Simulation summary

We ran r2SCAN with semicore states on an O atom (bonded to 2 In and 1 Ga at 1.85 to 2.18 Å) in In-Ga-O in the amorphous phase (In:Ga at. ratio 3:1) (defect-free, quenched sample 1) (remark: such values missed their lab check; a learned potential made the glass) and found that its ¹⁷O QCC (C_Q) is 5.52 MHz. When an O atom (bonded to 1 In and 3 Zn; 3.04 Å from the defect) at an O vacancy holding one H (charge +1; as H on metal; the missing O was bonded to 1 In, 1 Ga and 1 Zn; nearest metals Ga at 1.8 Å, Zn at 2.0 Å, In at 2.5 Å, Zn at 3.3 Å and In at 3.8 Å) in amorphous In-Ga-Zn oxide (In:Ga:Zn = 5:1:6) is calculated with HSE06 on r2SCAN geometries (remark: such values missed their lab check; a learned potential made the glass), the ¹⁷O QCC (C_Q) is 1.47 MHz. When an O atom (neighbours Zn at 2.01 Å (which has 4 O), Zn at 2.01 Å (4 O), In at 2.15 Å (6 O), In at 2.24 Å (6 O); 2.38 Å from the defect) at an O vacancy (charge +2; the missing O was bonded to 2 In and 1 Zn; nearest metals In at 2.0 Å, In at 2.1 Å, Zn at 2.3 Å, Ga at 3.1 Å and Zn at 3.2 Å) in InGaZnO4 in a low-density amorphous state at 5.24 g/cm³ is calculated with r2SCAN (remark: such values missed their lab check; a learned potential made the glass; includes a lasting rearrangement of the glass), the ¹⁷O QCC (C_Q) is -2.26 MHz and the quadrupolar asymmetry parameter ηQ is 0.65. When an O atom (of a hydroxyl; neighbours Ga at 1.87 Å (which has 4 O), Ga at 1.92 Å (5 O); H at 1.004 Å; 1.0 Å from the defect) at an O vacancy holding two H (charge +2; as one H on metal and a hydroxyl; the missing O was bonded to 2 Ga and 1 Zn; nearest metals Ga at 1.8 Å, Ga at 1.9 Å, Zn at 2.1 Å, Ga at 2.5 Å and Ga at 3.7 Å) in non-crystalline In–Ga–Zn oxide with [In]:[Ga]:[Zn] = 2:1:1 is calculated with HSE06 on r2SCAN geometries (remark: such values missed their lab check; a learned potential made the glass), the ¹⁷O QCC (C_Q) is 6.67 MHz and the quadrupolar asymmetry parameter ηQ is 0.58. When an O atom (bonded to 1 In, 1 Ga and 2 Zn; 2.77 Å from the defect) at an O vacancy (charge +2; the missing O was bonded to 2 In and 1 Ga; nearest metals In at 2.2 Å, In at 2.5 Å, Ga at 3.0 Å, Ga at 3.1 Å and In at 3.3 Å) in non-crystalline In–Ga–Zn oxide with [In]:[Ga]:[Zn] = 3:1:2 is calculated with LAK on r2SCAN geometries (remark: such values missed their lab check; a learned potential made the glass; includes a lasting rearrangement of the glass), the ¹⁷O QCC (C_Q) is -2.82 MHz. We ran r2SCAN on an O atom (bonded to 4 In; 3.53 Å from the defect) at an O vacancy (charge 0; the missing O was bonded to 2 In and 2 Zn; nearest metals Zn at 1.7 Å, Zn at 1.8 Å, In at 2.4 Å, In at 2.7 Å and Zn at 2.7 Å) in non-crystalline In–Ga–Zn oxide with [In]:[Ga]:[Zn] = 5:1:3 (remark: such values missed their lab check; a learned potential made the glass) and found that its ¹⁷O QCC (C_Q) is -1.24 MHz and its quadrupolar asymmetry parameter ηQ is 0.09. When an O atom (bonded to 3 Ga; 3.39 Å from the defect) at an O vacancy holding one H (charge -1; as H on metal; the missing O was bonded to 2 Ga and 1 Zn; nearest metals Ga at 1.2 Å, Ga at 1.8 Å, Zn at 2.5 Å, Ga at 3.3 Å and Ga at 3.3 Å) in Ga-Zn-O in the amorphous phase (Ga:Zn at. ratio 5:1) is calculated with LAK on r2SCAN geometries (remark: such values missed their lab check; a learned potential made the glass; metals trap two of the electrons, and in HSE06 such forms are almost never as stable as charge +1), the ¹⁷O QCC (C_Q) is 5.52 MHz. We ran LAK on r2SCAN geometries on an O atom (bonded to 1 Ga and 2 Zn; 2.00 Å from the defect) at interstitial H (charge +1; as a hydroxyl; nearest metals Ga at 2.5 Å, In at 2.6 Å, Zn at 2.7 Å, Ga at 2.9 Å and Ga at 3.3 Å) in non-crystalline In–Ga–Zn oxide with [In]:[Ga]:[Zn] = 1:3:2 (remark: such values missed their lab check; a learned potential made the glass) and found that its ¹⁷O QCC (C_Q) is 3.03 MHz.